Relaxed structures from a DFT study of these cases:
- atomic B on the Si-terminated tetragonal WSi2(112) surface; 1.2 B atoms/nm²
- subsurface interstitial B under the Si-terminated tetragonal WSi2(112) surface; 1.2 B atoms/nm²
- inward diffusion of B at the Si-terminated tetragonal WSi2(112) surface; 1.2 B atoms/nm²
- outward diffusion of B at the Si-terminated tetragonal WSi2(112) surface; 1.2 B atoms/nm²
- the transition state for diffusion of B into the Si-terminated tetragonal WSi2(112) surface; 1.2 B atoms/nm²

They can include metastable forms, forms that only their symmetry keeps from distorting, and reference structures, such as a clean host or a free molecule. Many lattices were held, and may come from another functional. Learned potentials proposed many of the starting structures, and made any amorphous part.

A slab (1 B, 48 Si and 20 W atoms), relaxed in rev-vdW-DF2 with the first 20 atoms held:
69
Lattice="9.1245 0 0 -4.5622 9.0855 0 0 0 24" pbc="T T F"
Si 2.281 3.577 5.5
Si 6.843 3.577 5.5
Si -2.281 8.12 5.5
Si 2.281 8.12 5.5
Si 0 2.423 6.17
Si 4.562 2.423 6.17
Si 0 6.966 6.17
Si 4.562 6.966 6.17
W 2.281 1.302 6.821
W 6.843 1.302 6.821
W -2.281 5.844 6.821
W 2.281 5.844 6.821
Si 0 0.18 7.473
Si 4.562 0.18 7.473
Si 0 4.723 7.473
Si 4.562 4.723 7.473
Si 2.281 3.569 8.143
Si 6.843 3.569 8.143
Si -2.281 8.111 8.143
Si 2.281 8.111 8.143
W 0.001 2.44 8.822
W 4.562 2.442 8.818
W 0 6.979 8.819
W 4.562 6.98 8.818
Si 2.28 1.301 9.421
Si 6.842 1.304 9.418
Si -2.281 5.842 9.418
Si 2.28 5.841 9.412
Si 0.003 0.161 10.111
Si 4.563 0.155 10.109
Si -0.002 4.694 10.107
Si 4.564 4.697 10.132
W 2.29 3.568 10.78
W 6.837 3.57 10.776
W -2.276 8.117 10.769
W 2.277 8.118 10.759
Si 4.558 2.44 11.443
Si -0.003 6.983 11.444
Si 4.554 6.986 11.408
Si -0.005 2.454 11.469
Si 2.278 1.294 12.117
Si 6.851 1.298 12.098
Si -2.275 5.84 12.094
Si 2.274 5.841 12.078
W 0.002 0.156 12.743
W -0.004 4.705 12.733
W 4.561 0.172 12.76
W 4.567 4.711 12.782
Si 2.286 8.111 13.346
Si 2.25 3.567 13.354
Si 6.836 3.572 13.38
Si -2.278 8.103 13.373
Si 4.608 6.977 13.991
Si 4.602 2.428 14.135
Si 0.007 7.017 14.2
Si 0.027 2.46 14.259
W 2.26 5.847 14.616
W 2.265 1.248 14.706
W 6.853 1.257 14.673
W -2.227 5.809 14.663
Si 9.07 0.059 15.417
Si 4.58 0.223 15.367
Si 0.082 4.767 15.367
Si 2.759 3.504 15.779
Si 4.605 5.127 15.778
Si 7.222 3.438 15.867
Si -1.98 7.998 15.895
Si 2.129 8.06 15.926
B 3.904 7.047 15.977

A slab (1 B, 48 Si and 20 W atoms), relaxed in rev-vdW-DF2 with the first 20 atoms held:
69
Lattice="9.1245 0 0 -4.5622 9.0855 0 0 0 24" pbc="T T F"
Si 2.281 3.577 5.5
Si 6.843 3.577 5.5
Si -2.281 8.12 5.5
Si 2.281 8.12 5.5
Si 0 2.423 6.17
Si 4.562 2.423 6.17
Si 0 6.966 6.17
Si 4.562 6.966 6.17
W 2.281 1.302 6.821
W 6.843 1.302 6.821
W -2.281 5.844 6.821
W 2.281 5.844 6.821
Si 0 0.18 7.473
Si 4.562 0.18 7.473
Si 0 4.723 7.473
Si 4.562 4.723 7.473
Si 2.281 3.569 8.143
Si 6.843 3.569 8.143
Si -2.281 8.111 8.143
Si 2.281 8.111 8.143
W 0 2.441 8.818
W 4.562 2.439 8.815
W 0.003 6.98 8.819
W 4.56 6.982 8.816
Si 2.28 1.302 9.418
Si 6.843 1.3 9.417
Si -2.282 5.846 9.419
Si 2.281 5.843 9.422
Si 0.002 0.16 10.113
Si 4.563 0.154 10.108
Si 0.001 4.699 10.117
Si 4.562 4.7 10.106
W 2.277 3.572 10.78
W 6.849 3.576 10.763
W -2.28 8.113 10.763
W 2.282 8.107 10.771
Si 4.561 2.449 11.443
Si 0.003 2.458 11.471
Si -0.004 6.982 11.462
Si 4.565 6.992 11.465
Si 2.277 1.3 12.098
Si 6.851 1.299 12.085
Si -2.29 5.838 12.102
Si 2.289 5.825 12.081
W -0.003 0.172 12.733
W 4.565 0.164 12.722
W 4.565 4.694 12.742
W 0.011 4.707 12.79
Si 6.863 3.555 13.343
Si -2.277 8.095 13.348
Si 2.263 8.114 13.341
Si 2.271 3.557 13.409
Si 4.571 2.428 14.117
Si 0.038 2.453 14.246
Si -0.014 7.019 14.244
Si 4.546 7.02 14.241
W 2.311 1.245 14.661
W 6.842 1.29 14.656
W -2.324 5.807 14.664
W 2.283 5.817 14.705
Si 0.008 0.208 15.35
Si 4.578 0.177 15.338
Si -0.178 4.735 15.45
Si 4.536 4.743 15.373
Si 2.337 8.073 15.846
Si 6.659 3.48 15.853
Si -2.351 8.031 15.863
Si 2.654 3.325 16.097
B 1.453 4.772 16.446

A slab (1 B, 48 Si and 20 W atoms), relaxed in rev-vdW-DF2 with the first 20 atoms held:
69
Lattice="9.1245 0 0 -4.5622 9.0855 0 0 0 24" pbc="T T F"
Si 2.281 3.577 5.5
Si 6.843 3.577 5.5
Si -2.281 8.12 5.5
Si 2.281 8.12 5.5
Si 0 2.423 6.17
Si 4.562 2.423 6.17
Si 0 6.966 6.17
Si 4.562 6.966 6.17
W 2.281 1.302 6.821
W 6.843 1.302 6.821
W -2.281 5.844 6.821
W 2.281 5.844 6.821
Si 0 0.18 7.473
Si 4.562 0.18 7.473
Si 0 4.723 7.473
Si 4.562 4.723 7.473
Si 2.281 3.569 8.143
Si 6.843 3.569 8.143
Si -2.281 8.111 8.143
Si 2.281 8.111 8.143
W -0.002 2.438 8.817
W 4.564 2.437 8.817
W 0.002 6.982 8.817
W 4.562 6.983 8.818
Si 2.278 1.3 9.413
Si 6.844 1.301 9.422
Si -2.28 5.839 9.419
Si 2.28 5.844 9.419
Si 0 0.156 10.106
Si 4.562 0.151 10.117
Si 0.004 4.697 10.116
Si 4.565 4.7 10.108
W 2.28 3.57 10.753
W 6.85 3.572 10.779
W -2.268 8.112 10.763
W 2.264 8.117 10.778
Si 4.567 2.445 11.422
Si -0.005 2.448 11.474
Si -0.004 6.979 11.461
Si 4.56 6.986 11.461
Si 2.267 1.291 12.063
Si 6.855 1.307 12.101
Si -2.283 5.827 12.098
Si 2.292 5.838 12.098
W 0 0.143 12.718
W 4.556 4.687 12.728
W 4.564 0.18 12.794
W 0.013 4.705 12.758
Si 2.264 3.549 13.346
Si -2.296 8.075 13.343
Si 2.278 8.103 13.382
Si 6.875 3.563 13.451
Si 4.575 2.467 14.045
Si 0.037 6.96 14.186
Si 4.571 7.034 14.219
Si -0.033 2.472 14.302
W 2.27 1.257 14.606
W -2.287 5.843 14.65
W 6.851 1.232 14.659
W 2.301 5.801 14.655
Si 4.599 4.806 15.347
Si 0.045 0.206 15.361
Si -0.096 4.727 15.422
Si 4.554 0.261 15.482
Si -1.981 7.988 15.829
Si 2.047 3.534 15.877
Si 2.585 7.983 15.885
B 3.628 2.22 16.112
Si 5.563 2.641 16.404

A slab (1 B, 48 Si and 20 W atoms), relaxed in rev-vdW-DF2 with the first 20 atoms held:
69
Lattice="9.1245 0 0 -4.5622 9.0855 0 0 0 24" pbc="T T F"
Si 2.281 3.577 5.5
Si 6.843 3.577 5.5
Si -2.281 8.12 5.5
Si 2.281 8.12 5.5
Si 0 2.423 6.17
Si 4.562 2.423 6.17
Si 0 6.966 6.17
Si 4.562 6.966 6.17
W 2.281 1.302 6.821
W 6.843 1.302 6.821
W -2.281 5.844 6.821
W 2.281 5.844 6.821
Si 0 0.18 7.473
Si 4.562 0.18 7.473
Si 0 4.723 7.473
Si 4.562 4.723 7.473
Si 2.281 3.569 8.143
Si 6.843 3.569 8.143
Si -2.281 8.111 8.143
Si 2.281 8.111 8.143
W 0 2.438 8.829
W 4.562 2.44 8.824
W 0 6.984 8.825
W 4.563 6.985 8.822
Si 2.279 1.305 9.417
Si 6.844 1.302 9.421
Si -2.283 5.841 9.415
Si 2.282 5.845 9.42
Si 0.001 0.163 10.126
Si 4.568 0.159 10.101
Si -0.001 4.693 10.108
Si 4.557 4.699 10.113
W 2.28 3.57 10.775
W 6.839 3.567 10.78
W -2.287 8.112 10.761
W 2.292 8.121 10.785
Si 0.013 6.983 11.439
Si 4.56 6.994 11.449
Si -0.007 2.441 11.462
Si 4.563 2.442 11.452
Si 2.285 1.308 12.097
Si 6.863 1.301 12.115
Si -2.286 5.822 12.084
Si 2.261 5.835 12.102
W 4.574 0.16 12.728
W -0.009 4.703 12.744
W 4.548 4.717 12.748
W 0.011 0.145 12.798
Si -2.118 8.068 13.23
Si 2.262 3.551 13.376
Si 6.824 3.565 13.387
Si 2.273 8.104 13.377
Si 4.422 6.886 14.129
Si -0.01 2.494 14.216
Si 4.543 2.49 14.228
Si -0.006 7.013 14.239
W 6.81 1.248 14.682
W 2.259 1.273 14.656
W 2.241 5.797 14.694
W -2.295 5.861 14.661
B -3.303 8.138 14.857
Si 4.528 0.242 15.36
Si -0.022 4.701 15.369
Si 4.584 4.715 15.405
Si -0.041 0.421 15.58
Si 2.449 3.46 15.929
Si 6.918 3.498 15.925
Si 2.208 8.012 15.91
Si -1.65 7.757 16.333

A slab (1 B, 48 Si and 20 W atoms), relaxed in rev-vdW-DF2 with the first 20 atoms held:
69
Lattice="9.1245 0 0 -4.5622 9.0855 0 0 0 24" pbc="T T F"
Si 2.281 3.577 5.5
Si 6.843 3.577 5.5
Si -2.281 8.12 5.5
Si 2.281 8.12 5.5
Si 0 2.423 6.17
Si 4.562 2.423 6.17
Si 0 6.966 6.17
Si 4.562 6.966 6.17
W 2.281 1.302 6.821
W 6.843 1.302 6.821
W -2.281 5.844 6.821
W 2.281 5.844 6.821
Si 0 0.18 7.473
Si 4.562 0.18 7.473
Si 0 4.723 7.473
Si 4.562 4.723 7.473
Si 2.281 3.569 8.143
Si 6.843 3.569 8.143
Si -2.281 8.111 8.143
Si 2.281 8.111 8.143
W 0 2.439 8.818
W 4.561 2.443 8.815
W 0 6.98 8.815
W 4.562 6.982 8.809
Si 2.28 1.303 9.421
Si 6.843 1.303 9.42
Si -2.283 5.844 9.417
Si 2.282 5.844 9.417
Si 0 0.156 10.103
Si 4.563 0.159 10.109
Si 0.001 4.695 10.102
Si 4.563 4.702 10.117
W 2.291 3.573 10.776
W 6.835 3.572 10.776
W -2.277 8.111 10.763
W 2.278 8.112 10.763
Si 4.562 2.445 11.446
Si 0 6.99 11.449
Si 4.561 6.992 11.446
Si -0.001 2.443 11.46
Si 2.283 1.287 12.101
Si 6.843 1.288 12.102
Si -2.267 5.845 12.093
Si 2.269 5.845 12.094
W 0 0.127 12.722
W 4.563 0.154 12.738
W 0.001 4.706 12.732
W 4.564 4.757 12.78
Si 2.284 3.564 13.375
Si 6.841 3.564 13.378
Si -2.344 8.088 13.377
Si 2.343 8.088 13.382
B 4.563 6.96 13.647
Si 4.562 2.422 14.169
Si 0.001 2.507 14.235
Si 0.003 7.003 14.202
W 2.264 1.256 14.672
W 6.862 1.257 14.67
W -2.337 5.837 14.683
W 2.336 5.836 14.684
Si 4.567 0.241 15.335
Si 0 0.259 15.346
Si 4.562 4.549 15.403
Si -0.003 4.736 15.363
Si 4.56 6.944 15.671
Si 2.212 3.468 15.936
Si 6.887 3.468 15.944
Si -2.034 8.043 15.949
Si 2.041 8.044 15.963

A slab (1 B, 48 Si and 20 W atoms), relaxed in rev-vdW-DF2 with the first 20 atoms held:
69
Lattice="9.1245 0 0 -4.5622 9.0855 0 0 0 24" pbc="T T F"
Si 2.281 3.577 5.5
Si 6.843 3.577 5.5
Si -2.281 8.12 5.5
Si 2.281 8.12 5.5
Si 0 2.423 6.17
Si 4.562 2.423 6.17
Si 0 6.966 6.17
Si 4.562 6.966 6.17
W 2.281 1.302 6.821
W 6.843 1.302 6.821
W -2.281 5.844 6.821
W 2.281 5.844 6.821
Si 0 0.18 7.473
Si 4.562 0.18 7.473
Si 0 4.723 7.473
Si 4.562 4.723 7.473
Si 2.281 3.569 8.143
Si 6.843 3.569 8.143
Si -2.281 8.111 8.143
Si 2.281 8.111 8.143
W 0.007 2.437 8.834
W 4.562 2.439 8.828
W -0.004 6.989 8.835
W 4.566 6.982 8.814
Si 2.285 1.304 9.426
Si 6.84 1.3 9.415
Si -2.279 5.848 9.403
Si 2.267 5.841 9.413
Si 0.005 0.169 10.115
Si 4.539 0.166 10.119
Si 0.02 4.693 10.104
Si 4.569 4.679 10.095
W 2.289 3.577 10.789
W 6.855 3.571 10.77
W -2.29 8.101 10.814
W 2.272 8.133 10.78
Si 4.399 6.952 11.296
Si 0.015 2.444 11.48
Si 4.583 2.467 11.479
Si 0.026 7.012 11.471
Si -2.131 5.755 11.997
Si 2.294 1.314 12.123
Si 6.879 1.303 12.112
Si 2.274 5.847 12.139
W 4.588 0.178 12.749
W 4.579 4.745 12.733
W 0.033 0.12 12.756
W 0.023 4.71 12.751
B 5.608 6.997 12.883
Si 2.318 3.582 13.398
Si 6.854 3.562 13.388
Si 2.308 8.115 13.406
Si -2.09 8.239 13.557
Si 0.01 2.505 14.247
Si 4.582 2.485 14.251
Si 0.029 7.021 14.283
W -2.318 5.863 14.623
W 2.286 1.323 14.703
W 6.859 1.293 14.674
W 2.29 5.835 14.704
Si 4.505 7.09 14.693
Si 4.549 0.237 15.396
Si 0.006 0.281 15.414
Si -0.019 4.749 15.372
Si 4.582 4.7 15.363
Si 2.335 3.539 15.97
Si 6.901 3.535 15.956
Si 2.053 8.062 15.976
Si -2.36 8.054 16.093

A slab (1 B, 48 Si and 20 W atoms), relaxed in rev-vdW-DF2 with the first 20 atoms held:
69
Lattice="9.1245 0 0 -4.5622 9.0855 0 0 0 24" pbc="T T F"
Si 2.281 3.577 5.5
Si 6.843 3.577 5.5
Si -2.281 8.12 5.5
Si 2.281 8.12 5.5
Si 0 2.423 6.17
Si 4.562 2.423 6.17
Si 0 6.966 6.17
Si 4.562 6.966 6.17
W 2.281 1.302 6.821
W 6.843 1.302 6.821
W -2.281 5.844 6.821
W 2.281 5.844 6.821
Si 0 0.18 7.473
Si 4.562 0.18 7.473
Si 0 4.723 7.473
Si 4.562 4.723 7.473
Si 2.281 3.569 8.143
Si 6.843 3.569 8.143
Si -2.281 8.111 8.143
Si 2.281 8.111 8.143
W -0.01 2.458 8.844
W 0.006 6.973 8.83
W 4.571 6.986 8.849
W 4.547 2.423 8.884
Si 2.12 1.271 9.275
Si 6.869 1.328 9.433
Si 2.294 5.849 9.437
Si -2.27 5.862 9.436
Si 4.744 0.047 10.008
Si -0.014 0.161 10.139
Si 0.03 4.71 10.13
Si 4.58 4.72 10.139
B 3.423 1.338 10.802
W 2.308 3.544 10.802
W 6.861 3.597 10.784
W 2.304 8.121 10.793
W -2.254 8.183 10.784
Si -0.018 2.477 11.495
Si 0.015 7.001 11.497
Si 4.596 7.013 11.502
Si 4.751 2.584 11.676
Si 6.875 1.302 12.137
Si -2.267 5.869 12.13
Si 2.302 5.856 12.131
Si 2.106 1.368 12.314
W 4.542 0.203 12.711
W 0.013 4.729 12.749
W -0.01 0.165 12.759
W 4.572 4.751 12.776
Si 2.296 3.616 13.435
Si 6.874 3.595 13.423
Si -2.29 8.122 13.422
Si 2.257 8.119 13.405
Si 0.002 7.049 14.313
Si 4.555 7.062 14.337
Si -0.004 2.523 14.361
Si 4.569 2.524 14.39
W 2.288 1.308 14.742
W 6.843 1.301 14.686
W -2.274 5.852 14.689
W 2.282 5.851 14.7
Si -0.018 0.208 15.397
Si 4.557 0.199 15.354
Si -0.008 4.763 15.389
Si 4.568 4.766 15.403
Si 2.234 3.548 15.988
Si 6.826 3.525 15.981
Si -2.34 8.063 15.975
Si 2.201 8.077 15.968

A slab (1 B, 48 Si and 20 W atoms), relaxed in rev-vdW-DF2 with the first 20 atoms held:
69
Lattice="9.1245 0 0 -4.5622 9.0855 0 0 0 24" pbc="T T F"
Si 2.281 3.577 5.5
Si 6.843 3.577 5.5
Si -2.281 8.12 5.5
Si 2.281 8.12 5.5
Si 0 2.423 6.17
Si 4.562 2.423 6.17
Si 0 6.966 6.17
Si 4.562 6.966 6.17
W 2.281 1.302 6.821
W 6.843 1.302 6.821
W -2.281 5.844 6.821
W 2.281 5.844 6.821
Si 0 0.18 7.473
Si 4.562 0.18 7.473
Si 0 4.723 7.473
Si 4.562 4.723 7.473
Si 2.281 3.569 8.143
Si 6.843 3.569 8.143
Si -2.281 8.111 8.143
Si 2.281 8.111 8.143
W 0 2.443 8.813
W 4.562 2.445 8.807
W 0.001 6.98 8.838
W 4.563 6.981 8.808
Si 2.283 1.297 9.417
Si 6.84 1.297 9.417
Si -2.276 5.842 9.415
Si 2.276 5.842 9.416
Si 4.564 0.132 10.098
Si 0.002 0.151 10.099
Si 4.564 4.7 10.101
Si 0.002 4.767 10.157
W 2.273 3.569 10.761
W 6.855 3.569 10.76
W -2.256 8.1 10.758
W 2.258 8.101 10.758
B -0.001 7.178 11.293
Si 0.002 2.434 11.43
Si 4.563 2.444 11.446
Si 4.564 6.98 11.437
Si 2.288 1.289 12.085
Si 6.841 1.288 12.084
Si -2.219 5.862 12.061
Si 2.226 5.861 12.06
W 0.003 0.149 12.724
W 4.565 0.123 12.673
W 4.565 4.701 12.707
W 0.003 4.685 12.753
Si 2.295 3.558 13.343
Si 6.836 3.558 13.342
Si 2.277 8.097 13.346
Si -2.274 8.097 13.351
Si 0.003 6.964 13.836
Si -0.002 2.441 14.174
Si 4.56 2.495 14.237
Si 4.567 6.988 14.18
W -2.269 5.817 14.642
W 2.274 5.819 14.638
W 2.302 1.253 14.651
W 6.833 1.254 14.654
Si 0.005 0.208 15.329
Si 4.567 0.167 15.272
Si 4.548 4.74 15.332
Si -0.009 4.664 15.378
Si 2.228 3.468 15.879
Si 6.723 3.475 15.874
Si -2.467 8.036 15.93
Si 2.479 8.036 15.918
Si 0.023 6.941 16.361

A slab (1 B, 48 Si and 20 W atoms), relaxed in rev-vdW-DF2 with the first 20 atoms held:
69
Lattice="9.1245 0 0 -4.5622 9.0855 0 0 0 24" pbc="T T F"
Si 2.281 3.577 5.5
Si 6.843 3.577 5.5
Si -2.281 8.12 5.5
Si 2.281 8.12 5.5
Si 0 2.423 6.17
Si 4.562 2.423 6.17
Si 0 6.966 6.17
Si 4.562 6.966 6.17
W 2.281 1.302 6.821
W 6.843 1.302 6.821
W -2.281 5.844 6.821
W 2.281 5.844 6.821
Si 0 0.18 7.473
Si 4.562 0.18 7.473
Si 0 4.723 7.473
Si 4.562 4.723 7.473
Si 2.281 3.569 8.143
Si 6.843 3.569 8.143
Si -2.281 8.111 8.143
Si 2.281 8.111 8.143
W 0.001 2.442 8.823
W 4.562 2.441 8.825
W 0 6.981 8.828
W 4.562 6.983 8.824
Si 2.279 1.298 9.415
Si 6.844 1.303 9.42
Si -2.281 5.845 9.421
Si 2.279 5.847 9.417
Si 4.561 0.15 10.109
Si -0.006 0.157 10.113
Si 0.001 4.706 10.126
Si 4.568 4.702 10.102
W 2.276 3.569 10.761
W 6.854 3.578 10.785
W -2.285 8.11 10.781
W 2.278 8.112 10.774
Si 4.575 2.441 11.438
Si -0.003 2.451 11.45
Si -0.008 6.984 11.462
Si 4.561 6.985 11.451
Si 2.277 1.279 12.083
Si 6.824 1.291 12.103
Si -2.264 5.843 12.114
Si 2.285 5.851 12.097
W -0.014 0.175 12.749
W 4.554 0.161 12.747
W 4.573 4.703 12.727
W 0.009 4.689 12.798
Si 2.441 3.526 13.231
Si 6.835 3.561 13.377
Si -2.304 8.107 13.385
Si 2.261 8.093 13.378
Si -0.141 2.343 14.133
Si 4.558 2.47 14.235
Si -0.01 7.036 14.214
Si 4.541 7.034 14.224
W 2.269 1.317 14.66
W 6.803 1.252 14.694
W -2.318 5.789 14.683
W 2.256 5.814 14.655
B 1.261 3.594 14.864
Si 0.025 0.172 15.406
Si 4.543 0.159 15.371
Si 4.524 4.788 15.359
Si -0.045 4.961 15.577
Si 6.768 3.466 15.911
Si -2.185 8.036 15.923
Si 2.471 7.996 15.933
Si 2.923 3.203 16.333

A slab (1 B, 48 Si and 20 W atoms), relaxed in rev-vdW-DF2 with the first 20 atoms held:
69
Lattice="9.1245 0 0 -4.5622 9.0855 0 0 0 24" pbc="T T F"
Si 2.281 3.577 5.5
Si 6.843 3.577 5.5
Si -2.281 8.12 5.5
Si 2.281 8.12 5.5
Si 0 2.423 6.17
Si 4.562 2.423 6.17
Si 0 6.966 6.17
Si 4.562 6.966 6.17
W 2.281 1.302 6.821
W 6.843 1.302 6.821
W -2.281 5.844 6.821
W 2.281 5.844 6.821
Si 0 0.18 7.473
Si 4.562 0.18 7.473
Si 0 4.723 7.473
Si 4.562 4.723 7.473
Si 2.281 3.569 8.143
Si 6.843 3.569 8.143
Si -2.281 8.111 8.143
Si 2.281 8.111 8.143
W 0.001 2.44 8.826
W 4.562 2.442 8.823
W 0 6.983 8.824
W 4.562 6.981 8.829
Si 2.282 1.298 9.415
Si 6.841 1.302 9.42
Si -2.282 5.845 9.421
Si 2.282 5.847 9.417
Si 0.002 0.151 10.108
Si 4.569 0.157 10.113
Si -0.004 4.702 10.101
Si 4.563 4.706 10.125
W 2.288 3.569 10.762
W 6.835 3.578 10.784
W -2.277 8.11 10.78
W 2.283 8.113 10.774
Si -0.012 2.441 11.44
Si 4.566 2.45 11.45
Si -0.001 6.985 11.452
Si 4.569 6.985 11.462
Si 2.287 1.279 12.084
Si 6.867 1.292 12.102
Si -2.298 5.843 12.115
Si 2.279 5.85 12.097
W 0.011 0.161 12.745
W -0.01 4.704 12.73
W 4.579 0.172 12.75
W 4.552 4.688 12.798
Si 2.12 3.525 13.232
Si 6.85 3.56 13.376
Si -2.259 8.107 13.382
Si 2.298 8.094 13.378
Si 4.702 2.34 14.131
Si 0.01 2.473 14.243
Si 0.022 7.03 14.229
Si 4.573 7.037 14.208
W 2.294 1.318 14.659
W 6.885 1.254 14.691
W -2.247 5.79 14.683
W 2.306 5.815 14.655
B 3.307 3.596 14.861
Si 0.019 0.162 15.372
Si 4.542 0.172 15.408
Si 0.037 4.785 15.364
Si 4.606 4.966 15.577
Si 6.932 3.464 15.909
Si -2.387 8.039 15.909
Si 2.106 8.001 15.932
Si 1.659 3.218 16.34

A slab (1 B, 48 Si and 20 W atoms), relaxed in rev-vdW-DF2 with the first 20 atoms held:
69
Lattice="9.1245 0 0 -4.5622 9.0855 0 0 0 24" pbc="T T F"
Si 2.281 3.577 5.5
Si 6.843 3.577 5.5
Si -2.281 8.12 5.5
Si 2.281 8.12 5.5
Si 0 2.423 6.17
Si 4.562 2.423 6.17
Si 0 6.966 6.17
Si 4.562 6.966 6.17
W 2.281 1.302 6.821
W 6.843 1.302 6.821
W -2.281 5.844 6.821
W 2.281 5.844 6.821
Si 0 0.18 7.473
Si 4.562 0.18 7.473
Si 0 4.723 7.473
Si 4.562 4.723 7.473
Si 2.281 3.569 8.143
Si 6.843 3.569 8.143
Si -2.281 8.111 8.143
Si 2.281 8.111 8.143
W -0.001 2.439 8.819
W 4.561 2.443 8.815
W 0 6.981 8.815
W 4.562 6.982 8.809
Si 2.28 1.302 9.42
Si 6.842 1.304 9.42
Si -2.282 5.844 9.419
Si 2.282 5.844 9.414
Si 0 0.157 10.103
Si 4.564 0.159 10.109
Si 0.001 4.695 10.102
Si 4.564 4.702 10.117
W 2.291 3.572 10.775
W 6.836 3.573 10.778
W -2.278 8.11 10.766
W 2.277 8.112 10.76
Si 4.564 2.446 11.447
Si -0.001 6.989 11.449
Si 4.567 6.991 11.444
Si 0.001 2.443 11.46
Si 2.284 1.287 12.102
Si 6.844 1.288 12.101
Si -2.271 5.846 12.104
Si 2.266 5.844 12.083
W -0.001 0.128 12.723
W 4.564 0.155 12.738
W 0.003 4.707 12.731
W 4.563 4.757 12.78
Si 2.287 3.565 13.375
Si 6.846 3.565 13.379
Si -2.34 8.086 13.379
Si 2.34 8.092 13.381
B 4.444 6.963 13.634
Si 4.564 2.423 14.169
Si 0.004 2.505 14.232
Si 0.015 7.002 14.202
W 2.271 1.256 14.673
W 6.867 1.258 14.669
W -2.312 5.828 14.698
W 2.355 5.844 14.674
Si 4.578 0.237 15.333
Si 0.006 0.262 15.351
Si 4.56 4.55 15.403
Si -0.003 4.738 15.361
Si 4.592 6.944 15.651
Si 2.16 3.476 15.932
Si 6.838 3.458 15.949
Si -2.024 8.04 15.942
Si 2.059 8.048 15.974

A slab (1 B, 48 Si and 20 W atoms), relaxed in rev-vdW-DF2 with the first 20 atoms held:
69
Lattice="9.1245 0 0 -4.5622 9.0855 0 0 0 24" pbc="T T F"
Si 2.281 3.577 5.5
Si 6.843 3.577 5.5
Si -2.281 8.12 5.5
Si 2.281 8.12 5.5
Si 0 2.423 6.17
Si 4.562 2.423 6.17
Si 0 6.966 6.17
Si 4.562 6.966 6.17
W 2.281 1.302 6.821
W 6.843 1.302 6.821
W -2.281 5.844 6.821
W 2.281 5.844 6.821
Si 0 0.18 7.473
Si 4.562 0.18 7.473
Si 0 4.723 7.473
Si 4.562 4.723 7.473
Si 2.281 3.569 8.143
Si 6.843 3.569 8.143
Si -2.281 8.111 8.143
Si 2.281 8.111 8.143
W -0.001 2.439 8.819
W 4.561 2.443 8.815
W 0.001 6.98 8.815
W 4.562 6.982 8.809
Si 2.28 1.303 9.421
Si 6.842 1.303 9.421
Si -2.282 5.844 9.418
Si 2.282 5.844 9.416
Si 0 0.157 10.103
Si 4.564 0.159 10.109
Si 0.001 4.695 10.102
Si 4.564 4.702 10.117
W 2.291 3.573 10.776
W 6.836 3.573 10.777
W -2.278 8.111 10.764
W 2.277 8.112 10.762
Si 4.563 2.445 11.447
Si -0.001 6.989 11.449
Si 4.564 6.992 11.445
Si 0 2.443 11.46
Si 2.283 1.287 12.102
Si 6.844 1.288 12.102
Si -2.269 5.846 12.098
Si 2.268 5.845 12.09
W 0 0.127 12.722
W 4.563 0.155 12.738
W 0.002 4.706 12.731
W 4.564 4.757 12.78
Si 2.286 3.565 13.375
Si 6.843 3.565 13.378
Si -2.34 8.087 13.378
Si 2.341 8.09 13.381
B 4.508 6.96 13.641
Si 4.564 2.422 14.17
Si 0.003 2.507 14.235
Si 0.007 7.002 14.202
W 2.267 1.256 14.673
W 6.865 1.258 14.669
W -2.326 5.835 14.69
W 2.346 5.84 14.68
Si 4.57 0.236 15.333
Si 0.003 0.26 15.348
Si 4.564 4.549 15.404
Si -0.001 4.739 15.362
Si 4.576 6.943 15.663
Si 2.196 3.473 15.933
Si 6.876 3.466 15.946
Si -2.042 8.046 15.951
Si 2.045 8.048 15.967

A slab (1 B, 48 Si and 20 W atoms), relaxed in rev-vdW-DF2 with the first 20 atoms held:
69
Lattice="9.1245 0 0 -4.5622 9.0855 0 0 0 24" pbc="T T F"
Si 2.281 3.577 5.5
Si 6.843 3.577 5.5
Si -2.281 8.12 5.5
Si 2.281 8.12 5.5
Si 0 2.423 6.17
Si 4.562 2.423 6.17
Si 0 6.966 6.17
Si 4.562 6.966 6.17
W 2.281 1.302 6.821
W 6.843 1.302 6.821
W -2.281 5.844 6.821
W 2.281 5.844 6.821
Si 0 0.18 7.473
Si 4.562 0.18 7.473
Si 0 4.723 7.473
Si 4.562 4.723 7.473
Si 2.281 3.569 8.143
Si 6.843 3.569 8.143
Si -2.281 8.111 8.143
Si 2.281 8.111 8.143
W 0.002 2.438 8.807
W 4.56 2.44 8.811
W -0.002 6.978 8.808
W 4.563 6.985 8.82
Si 2.28 1.3 9.417
Si 6.845 1.3 9.426
Si -2.289 5.842 9.425
Si 2.284 5.846 9.43
Si 0.002 0.151 10.117
Si 4.567 0.16 10.105
Si -0.005 4.692 10.112
Si 4.558 4.704 10.101
W 2.265 3.57 10.763
W 6.849 3.572 10.771
W -2.27 8.109 10.758
W 2.276 8.115 10.766
Si -0.004 2.433 11.449
Si 0.018 6.97 11.405
Si 4.567 2.445 11.456
Si 4.551 6.999 11.534
Si 2.287 1.296 12.084
Si 6.858 1.287 12.114
Si -2.337 5.837 12.11
Si 2.311 5.844 12.138
W 0.009 0.181 12.741
W 4.592 0.152 12.724
W 4.539 4.649 12.689
W -0.012 4.717 12.751
Si -2.163 8.073 13.283
Si 2.269 3.534 13.36
Si 6.83 3.584 13.38
Si 2.386 8.06 13.407
Si -0.012 6.995 14.022
Si 4.531 2.416 14.164
Si -0.041 2.474 14.153
B -3.66 7.972 14.514
W 2.264 1.272 14.639
W 6.84 1.224 14.703
W 2.204 5.77 14.716
W -2.355 5.855 14.671
Si 4.474 4.731 15.225
Si 4.471 0.201 15.387
Si -0.09 4.695 15.382
Si 0.019 0.426 15.51
Si 2.06 3.428 15.867
Si 6.496 3.432 15.857
Si 2.379 8.009 15.953
Si 4.658 6.967 16.122
Si 0.051 6.978 16.441
